Simulation summary

Pna21 MgSiN2(010) on Pnnm FeP2(010) was studied in r2SCAN+rVV10 with HSE06 band edges, where its valence band offset (film relative to the substrate) equals -1.74 eV and its conduction band offset (film relative to the substrate) equals 2.23 eV.
Within HSE06 with r2SCAN's spin-orbit shift, arsenene on SnS2 is found to have a theoretical energy gap of the bottom layer of 2.457 eV and a theoretical energy gap of the top layer of 2.117 eV.
Within r2SCAN+rVV10, P4/mmm MnPt(110) on Fm-3m NiSi2(110) is found to have an ideal work of separation (W_sep) of 3.39 J m⁻², a shortest nearest-neighbor distance across the interface of 2.38 angstrom and a V_CPD of 0.01 eV.
Within a dielectric-dependent hybrid with spin–orbit coupling, KTaO3/PbHf0.25Ge0.75O3 on KTaO3(001) is found to have a valence band offset (first layer relative to the second layer) of -0.931 eV, a theoretical energy gap of the first layer of 3.775 eV and a theoretical energy gap of the second layer of 2.865 eV.
Within r2SCAN with HSE06 band edges, the Yb3Si5/indium phosphide (110) interface (remark: this method failed a lab check: a barrier's change between two contacts on one III–V crystal; this method failed a lab check: a barrier's change between two nitrides or other such compounds on Si or Ge) is found to have an E_c − E_F at the interface of 0.30 eV and an E_F − E_v at the interface of 1.04 eV.
the junction between lead zirconate and strontium stannate on a (001) SrSnO3 substrate was studied in a dielectric-dependent hybrid with spin–orbit coupling, where its valence band offset (first layer relative to the second layer) equals 1.434 eV, its theoretical energy gap of the first layer equals 3.392 eV and its theoretical energy gap of the second layer equals 4.281 eV.
Ru(0001) on TiO2(100) (rutile structure) was studied in r2SCAN+rVV10, where its interfacial separation equals 1.71 angstrom.
Within HSE06 with spin–orbit coupling, the junction between InGaAs (In content 56.25%) and AlAsSb (Sb content 56.25%) on a (110) InP substrate is found to have a conduction band offset (second layer relative to the first layer) of 0.833 eV, a valence band offset (first layer relative to the second layer) of -0.042 eV, a theoretical energy gap of the first layer of 0.608 eV and a theoretical energy gap of the second layer of 1.399 eV.